Computed values

PET-OMat-S (machine-learned potential) gives MgRuIn intermetallic (space group Pmmm) a K0 of 81 GPa. GGA-PBEsol predicts that the cesium thallium chloride Cs₂TlCl₅ (space group I4mm) has a K0 of 10 GPa. GGA-PBEsol gives Li2LaAlTe4 (space group P2/m) a K0 of 36 GPa. MACE-MPA-0+D3(BJ) (machine-learned potential) gives Hf₂Se₄I₃Br (space group P1) a K0 of 26 GPa. MACE-MPA-0 (machine-learned potential) gives K₃TaSeTe₃ (space group R3m) a K0 of 14 GPa. HSE gives NbAgNi4 (space group F-43m) a K0 of 209 GPa. DFT-LDA gives Ag₂CdSiSe₄ (space group I4̄2m) a K0 of 66 GPa. SevenNet-l3i5 (machine-learned potential) gives the vanadium niobium nitride VNb₅N₆ (space group R32) a K0 of 280 GPa. PET-OMAD-S (machine-learned potential) gives Ga3Al2P3Sb2 (space group R3m) a K0 of 65 GPa. HSE gives NbMoNiAl intermetallic (space group F4̄3m) a K0 of 193 GPa. MACE-MPA-0 (machine-learned potential) gives the iron indium fluoride FeInF₆ (space group R3̄) (remark: not the ground state) a K0 of 22 GPa. GGA-PBEsol predicts that Cd₃STeSe (space group Cm) has a K0 of 50 GPa. r²SCAN gives the cesium thallium zirconium fluoride CsTlZrF₆ (space group P312) a K0 of 15 GPa. MACE-MPA-0 (machine-learned potential) gives the lithium barium calcium phosphide Li₂BaCaP₂ (space group P3̄m1) a K0 of 48 GPa. GGA-PBEsol gives Zn₃Cu intermetallic (space group Pmmm) a K0 of 108 GPa. PET-OMat-S (machine-learned potential) gives Zr8Sn3Ge (space group P422) a K0 of 107 GPa.